1. gaseous Ir(Me-amd)(cod), Me-amd: N,N'-dimethylacetamidinato, cod: 1,5-cyclooctadiene: PBE0-D3(BJ) shortest Ir-N bond length (center to ligand) 2.069 Å, longest center-to-ligand Ir-N distance 2.073 Å, shortest Ir-C bond length (center to ligand) 2.086 Å, longest center-to-ligand Ir-C distance 2.105 Å, intrinsic atomic orbital (IAO) charge of the central Ir atom 0.67 e, net Bader charge on the Ir center 0.71 e
2. gaseous Ir(iPr-amd)(chd), chd: 1,3-cyclohexadiene, iPr-amd: N,N'-diisopropylacetamidinato: PBE0-D3(BJ) shortest Ir-N bond length (center to ligand) 2.070 Å, longest center-to-ligand Ir-N distance 2.079 Å, shortest Ir-C bond length (center to ligand) 2.077 Å, longest center-to-ligand Ir-C distance 2.123 Å, intrinsic atomic orbital (IAO) charge of the central Ir atom 0.59 e, net Bader charge on the Ir center 0.66 e